DFT results

r2SCAN+rVV10 predicts that SrP2S6 (C2/c) has an effective mass of holes in the [10−1] direction of 0.63 m₀, a hole effective mass m_h* at 23° from the (001) normal of 2.1 m₀ and an effective mass of holes in the b direction of 32 m₀.

r2SCAN+rVV10 predicts that C9H14BrNO (Cc, No. 9) has a hole effective mass perpendicular to the bc plane of 6.7 m₀, a m_h* along c of 19 m₀ and an effective mass of holes in the b direction of 22 m₀.